Simulation summary

cubic ScAl3 (111) grown on tetragonal Ba2HfS4 (001) was studied in r²SCAN+rVV10, where its minimum distance across the interface d_min equals 2.33 angstrom and its interface dipole potential equals 1.64 eV.
LaYO3/BiIn0.5Y0.5O3 on BiIn0.5Y0.5O3(001) was studied in a dielectric-dependent hybrid + spin-orbit coupling, where its hole barrier from LaYO3 into BiIn0.5Y0.5O3 equals -0.754 eV, its calculated bandgap of LaYO3 equals 6.888 eV and its calculated bandgap of BiIn0.5Y0.5O3 equals 3.619 eV.
the 3C-SiC (110)–LaH2 interface was studied in r2SCAN meta-GGA, where its interfacial energy per unit area (γ_int) equals 1.50 J m⁻².
rhombohedral BaSiF6 (11-20) grown on tetragonal CaO2 (001) was studied in r²SCAN+rVV10, where its work of separation W_sep equals 0.53 J m⁻², its minimum distance across the interface d_min equals 2.41 angstrom and its interface dipole potential equals 0.18 eV.
P63/mmc AlTi4N3(0001) on I4/mmm Sr4P2O(001) was studied in r²SCAN+rVV10 with HSE06 band edges (remark: this method failed a lab check: a barrier's change between two metals on one substrate), where its electron Schottky barrier equals -0.13 eV and its hole Schottky barrier equals 2.03 eV.
Within r²SCAN+rVV10, monoclinic MoTe2 (001) grown on orthorhombic CaAg (010) is found to have a work of separation W_sep of 1.14 J m⁻², a minimum distance across the interface d_min of 3.00 angstrom and a contact potential difference (CPD) of 1.86 eV.
Within r²SCAN+rVV10, rhombohedral AlF3 (0001) grown on rhombohedral RbSmSe2 (10-14) is found to have a work of separation W_sep of 0.79 J m⁻², a minimum distance across the interface d_min of 2.32 angstrom and an interface dipole potential of 2.99 eV.
Within HSE06 with r²SCAN's spin-orbit shift, monolayer HgI2 stacked on monolayer ZrS3 is found to have a calculated bandgap of ZrS3 of 2.013 eV and a calculated bandgap of HgI2 of 2.560 eV.
the rhombohedral Ti2O3 (01-12)/orthorhombic AlInN2 (010) [wurtzite (10-10)] contact was studied in r²SCAN+rVV10 with HSE06 band edges (remark: this method failed a lab check: a barrier's change between two metals on one substrate), where its electron Schottky barrier equals 0.12 eV and its hole Schottky barrier equals 2.40 eV.
the Ge (110)–W2B interface was studied in r2SCAN meta-GGA, where its interfacial energy per unit area (γ_int) equals 2.05 J m⁻².
Within r²SCAN+rVV10 with HSE06 band edges, hexagonal CdSe (0001)B on a cubic GaSb (111)A substrate is found to have a hole barrier from CdSe into GaSb of -1.62 eV and an electron barrier from GaSb into CdSe of -0.78 eV.
Within r2SCAN meta-GGA, O as an interstitial at the interface of TiSi(101) on Si(001) (0.84×10¹⁴ per cm²) (remark: another sort of site lies lower; an idealized interface; this method failed its lab check) is found to have a dopant segregation energy (interface minus Si bulk) of -0.26 eV, an impurity segregation energy (interface minus bulk TiSi) of -1.13 eV and a change in the conduction-band Schottky barrier with dopant segregation (doped − undoped) of -0.04 eV.
I-42d AgInSe2(101) on Fm-3m SrO(100) was studied in r²SCAN+rVV10 with HSE06 band edges, where its hole barrier from AgInSe2 into SrO equals 0.70 eV and its electron barrier from SrO into AgInSe2 equals -3.20 eV.
Within r²SCAN+rVV10 with HSE06 band edges, tetragonal PrOCl (001) on an InSe (0001) (P-6m2) substrate (remark: 4f levels left out) is found to have a hole barrier from PrOCl into InSe of -2.28 eV and an electron barrier from InSe into PrOCl of 2.51 eV.
a Rh3Mn electrode on a-Al2O3 was studied in r²SCAN with HSE06 band edges (remark: a learned potential made the glass; doubtful), where its hole Schottky barrier equals 3.763 eV.
Within r²SCAN+rVV10 with HSE06 band edges, Fm-3m Ir(110) on Cmce P(010) (remark: this method failed a lab check: a barrier's change between two metals on one substrate) is found to have an electron Schottky barrier of 0.13 eV and a hole Schottky barrier of 0.27 eV.